{"formula": "Ba2AgZn3Ge4", "sg": "P-4m2", "xc": "r²SCAN", "volume [Å³ per atom]": 22}
{"formula": "LaCo2SiC", "sg": "Cmcm", "xc": "r²SCAN", "E_F-referenced center of mass of the occupied Si 3p partial DOS [eV]": -3.30, "C 2p electron count per atom (filled states)": 3.1, "E_F-referenced center of mass of the occupied C 2p partial DOS [eV]": -3.84}
{"formula": "ZnFeSnO4", "sg": "P4_122", "xc": "r2SCAN+U", "Sn 5p electron count per atom (filled states)": 0.9, "band center ε_5p − E_VBM of occupied Sn states [eV]": -5.62, "O 2p electron count per atom (filled states)": 5.2, "band center ε_2p − E_VBM of occupied O states [eV]": -4.19}
{"formula": "Rb2NbPdS4", "sg": "Fddd", "xc": "r2SCAN+rVV10", "distance between the nearest niobium and sulfur atoms [Å]": 2.31, "distance between the nearest palladium and sulfur atoms [Å]": 2.40, "distance between the nearest rubidium and sulfur atoms [Å]": 3.41}
{"formula": "barium germanate (BaGeO3)", "sg": "P-1", "xc": "r²SCAN", "hole effective mass at 6° from the a axis [m_e]": 3.6, "effective hole mass 15° away from the [011] direction [m_e]": 16, "effective hole mass 5° away from the [01−1] direction [m_e]": 37}
{"formula": "AuIrS4", "sg": "P2/m", "xc": "r²SCAN", "formation energy per atom [eV per atom]": -0.3}
{"formula": "La5Si2C2", "sg": "Pbam", "xc": "r²SCAN", "⟨q_Bader⟩(La) [e]": 1.29, "⟨q_Bader⟩(Si) [e]": -1.92, "⟨q_Bader⟩(C) [e]": -1.30}
{"formula": "CuGaAl", "sg": "P42/mmc", "xc": "r²SCAN", "volume [Å³ per atom]": 16}
{"formula": "CaSn2Br6", "sg": "C2/m", "xc": "r2SCAN+rVV10", "shear modulus μ [GPa]": 10.2, "E-modulus [GPa]": 26.1, "Poisson ratio": 0.28, "ρ_calc [g/cc]": 4.52, "inverse volume compressibility [GPa]": 18.8, "universal anisotropic index": 1.8}
{"formula": "C9H12ClN3O3Zn", "sg": "P-1", "xc": "HSE06", "calculated E_g (direct) [eV]": 3.20, "calculated electronic band gap E_g with SOC included [eV]": 3.20}
{"formula": "Mg5CuZn4", "sg": "P4/mmm", "xc": "r²SCAN", "Cu 3d electron count per atom (filled states)": 9.9, "E_F-referenced center of mass of the occupied Cu 3d partial DOS [eV]": -3.31, "Zn 3d electron count per atom (filled states)": 10, "E_F-referenced center of mass of the occupied Zn 3d partial DOS [eV]": -7.72}
{"formula": "ZrPd4Pt", "sg": "Cmmm", "xc": "r²SCAN", "reflectance at a wavelength of 450 nm [%]": 59, "reflectance at a wavelength of 550 nm [%]": 57, "reflectance at a wavelength of 633 nm [%]": 55, "reflectance at a wavelength of 650 nm [%]": 55}
{"formula": "Sr3Ag2Sn", "sg": "Cmmm", "xc": "r²SCAN", "ħω_p (intraband, unscreened) [eV]": 3.75, "lowest unscreened intraband plasma energy over electric-field directions [eV]": 2.79, "lowest plasmon frequency [eV]": 7.01, "−ε_1/ε_2 at 633 nm": 0.51, "solar absorptance at zero transmittance [%]": 41, "VLT (10 nm film) [%]": 44}
{"formula": "Sc4RhTe", "sg": "Pnma", "xc": "r²SCAN", "formation energy per atom [eV per atom]": -0.8}
{"formula": "tin(IV) fluoride (SnF4)", "sg": "Cmmm", "xc": "r2SCAN+rVV10", "Sn 5s electron count per atom (filled states)": 0.6, "band center ε_5s − E_VBM of occupied Sn states [eV]": -5.66, "Sn 5p electron count per atom (filled states)": 0.7, "band center ε_5p − E_VBM of occupied Sn states [eV]": -3.39, "F 2p electron count per atom (filled states)": 5.6, "band center ε_2p − E_VBM of occupied F states [eV]": -1.75}
{"formula": "Ca6Mg23", "sg": "Fm-3m", "xc": "r²SCAN", "formation energy per atom [eV per atom]": -0.1}
{"formula": "Zr4MoZn3", "sg": "P4/mmm", "xc": "r²SCAN", "DOS(E_F) [per eV per atom]": 0.61}
{"formula": "CoAl5", "sg": "Pmma", "xc": "r²SCAN", "reflection dip wavelength λ_dip [nm]": 540, "reflectance at the dip [%]": 61}
{"formula": "Ba2CaSbO6", "sg": "R-3", "case": "121Sb Mössbauer spectroscopy", "xc": "r²SCAN", "δ_IS (Sb, rel. to InSb) [mm/s]": 8.49, "quadrupole coupling eQV_zz at the Sb site [mm/s]": -0.02, "electric field gradient V_zz at Sb [×10²¹ V/m²]": 0.057, "asymmetry parameter η of the Sb EFG tensor": 0.00}
{"formula": "Sc3RhGa3Sn2", "sg": "P-62m", "xc": "r²SCAN", "reflectance at a wavelength of 450 nm [%]": 52, "reflectance at a wavelength of 550 nm [%]": 48, "reflectance at a wavelength of 633 nm [%]": 53, "reflectance at a wavelength of 650 nm [%]": 53}
{"formula": "MgPd4Zn3", "sg": "P4/mmm", "xc": "r²SCAN", "compression modulus [GPa]": 143}
{"formula": "MgCo5Zn7", "sg": "Imm2", "xc": "r²SCAN", "compression modulus [GPa]": 117}
{"formula": "Rb3U2Ge2O11", "sg": "P2_1/c", "xc": "r2SCAN+U shifted to the HSE06 gap", "refractive index at 589 nm in a direction 7° from the a axis": 1.76, "RI at 589 nm (along b)": 1.76, "refractive index at 589 nm nearly normal to the ab plane": 1.81}
{"formula": "BaPd3Zn2", "sg": "P6/mmm", "xc": "r²SCAN", "magnitude of C_Q(Pd) [MHz]": 173, "highest Pd NQR frequency [MHz]": 51.9, "electric field gradient V_zz at Zn [×10²¹ V/m²]": -7.42, "asymmetry parameter η of the Zn EFG tensor": 0.00, "magnitude of C_Q(Zn) [MHz]": 21.9, "highest Zn NQR frequency [MHz]": 6.56}
{"formula": "Y2AgIn3", "sg": "P3m1", "xc": "r²SCAN", "interband ε_2 averaged over 800–2500 nm": 22}
{"formula": "Nb-1212 (Sr2GdCu2NbO8)", "sg": "I4/mcm", "xc": "r2SCAN+U", "Gd 5d electron count per atom (filled states)": 1.2, "band center ε_5d − E_VBM of occupied Gd states [eV]": -3.25, "Gd 4f electron count per atom (filled states)": 7.1, "band center ε_4f − E_VBM of occupied Gd states [eV]": -2.92, "Cu 3d electron count per atom (filled states)": 9.2, "band center ε_3d − E_VBM of occupied Cu states [eV]": -3.63}
{"formula": "Zn4AsNBr2", "sg": "I-4", "xc": "r²SCAN", "hole effective mass in the ab plane [m_e]": 0.76, "hole effective mass along the c axis [m_e]": 1.4}
{"formula": "CaMnCoC2", "sg": "I-4m2", "xc": "r²SCAN", "Ca 3d projected DOS at the Fermi level (states/eV per Ca atom)": 0.26, "Mn 3d projected DOS at the Fermi level (states/eV per Mn atom)": 0.93, "Co 3d projected DOS at the Fermi level (states/eV per Co atom)": 0.76, "C 2p projected DOS at the Fermi level (states/eV per C atom)": 0.23}
{"formula": "Sc8Ru2Ga", "sg": "Imm2", "xc": "r²SCAN", "compression modulus [GPa]": 84}
{"formula": "ordered MgTe0.2Se0.8", "sg": "I-4m2", "xc": "r2SCAN with spin–orbit coupling", "spin-orbit-induced spin splitting in the valence band [meV]": 0.00, "conduction band spin-splitting energy [meV]": 0.00}
{"formula": "Ba2ScO3Br", "sg": "P4/nmm", "xc": "r2SCAN shifted to the HSE06 gap", "photon energy at which the direct absorption coefficient reaches 1 μm⁻¹ [eV]": 5.67, "calculated onset energy in excess of the band gap E_g [eV]": 0.67, "photon energy at which the direct absorption coefficient reaches 10 μm⁻¹ [eV]": 6.32, "α_direct at λ = 589 nm [per μm]": 0.00, "ideal solar cell efficiency for a 0.5 μm thick absorber with direct absorption only [%]": 0.0}
{"formula": "NaPuO2", "sg": "C2/c", "xc": "r2SCAN+U", "width of the fully spin-polarized energy window below the VBM [eV]": 3.10, "spin splitting between the conduction band edges [eV]": 0.41}